TaNb2AsO10 (space group Pm, #6) by TPSS -> electron effective mass m* 0.77 m_e
zinc-blende BeSe (space group F-43m, #216) by GW (G₀W₀@PBE) -> calculated minimum direct band gap 5.812 eV [measured: smallest direct gap = 5.5 eV (zincblende, direct gap at zone centre)]
MgAg2SiS4 (space group P1, #1) by MACE-MPA-0 (machine-learned potential) -> VRH shear modulus G 15.67 GPa, aggregate Young's modulus Y (VRH) 42.94 GPa, frequency of the highest optical mode at Γ in the computed cell 508.2 cm^-1, ΔE relative to the I-4 configuration 24.16 meV atom⁻¹
rhombohedral BiAlO3 (space group R3c, #161), ε = +2.4% along [0001], all other strain components zero by HSEsol -> calculated minimum direct band gap 4.266 eV
MnMoP2 (space group P-3m1, #164) by WC -> density of states within about 0.2 eV of the Fermi energy 0.474 states/eV per atom, Fermi velocity averaged over the Fermi surface 3.953 10⁵ m/s, electron spin polarization in an energy window around EF -2.90 %, highest spin moment of any atom 1.488 μB
Li2BaMgP2O8 (space group P-3, #147) by GGA-PBE -> heat of formation -2.64 eV atom⁻¹
MgAg4Cd2Sn (space group R-3m, #166) by DFT-LDA -> V/N 18.1 A^3/atom
Sc2O2S (space group P6_3/mmc, #194) by revPBE -> electron effective mass m* 0.81 m_e